Calculated properties

ZrO2 (monoclinic, (010) orientation) between TiN(001) electrode layers, model's 2 Zr atoms bonded to five O in the monoclinic ZrO2(010) in a stack / PBEsol on r2SCAN geometries (remark: atoms' shifts narrowly missed their lab check; one small model of the interface; the stack has a lower, rebuilt form; the stack's own moments are left out; the shift's zero is unsure by a few tenths of an eV) / avg. initial-state Zr 3d CLS w.r.t. the average BE 3–5.5 Å from the metal in m-ZrO2(010): -0.27 eV / minimum initial-state Zr 3d core-level shift relative to the mean line position 3 to 5.5 Å from the metal in monoclinic ZrO2(010): -0.33 eV / maximum initial-state Zr 3d core-level shift relative to the mean line in monoclinic ZrO2(010) at 3 to 5.5 Å from the metal: -0.22 eV
a-ZrO2 on a-Al2O3, model's 20 Zr atoms bonded to seven O in the amorphous ZrO2 in a stack / PBEsol on HSE06 geometries (remark: atoms' shifts narrowly missed their lab check; one small model of the interface) / average Zr 3d binding-energy shift in the initial-state approximation, referenced to the mean of the zirconium atoms inside the amorphous ZrO2: 0.12 eV / minimum initial-state ΔBE(Zr 3d) vs. mean line in the a-ZrO2 interior: -0.17 eV / highest initial-state Zr 3d binding energy shift with respect to the average inside the a-ZrO2: 0.79 eV
amorphous ZrO2 between Pt(111) electrodes, model's 3 Zr atoms bonded to eight O in the amorphous ZrO2 in a stack / PBEsol on r2SCAN geometries (remark: atoms' shifts narrowly missed their lab check; one small model of the interface; the shift's zero is unsure by a few tenths of an eV) / average initial-state Zr 3d core-level shift relative to the mean line in amorphous ZrO2 3 to 5.5 Å from the metal: -0.27 eV / minimum Zr 3d initial-state CLS with respect to the average line position 3–5.5 Å from the metal in a-ZrO2: -0.50 eV / maximum initial-state Zr 3d binding energy minus the mean value in the amorphous ZrO2 layer 3–5.5 Å from the metal: 0.16 eV
a-Hf0.5Zr0.5O2 on a-SiO2, model's 10 Zr atoms bonded to six O in the amorphous Hf0.5Zr0.5O2 in a stack / PBEsol on HSE06 geometries (remark: atoms' shifts narrowly missed their lab check; one small model of the interface) / average Zr 3d binding-energy shift in the initial-state approximation, referenced to the mean of the zirconium atoms inside the amorphous Hf0.5Zr0.5O2: 0.03 eV / minimum initial-state ΔBE(Zr 3d) vs. mean line in the a-Hf0.5Zr0.5O2 interior: -0.36 eV / highest initial-state Zr 3d binding energy shift with respect to the average inside the a-Hf0.5Zr0.5O2: 0.63 eV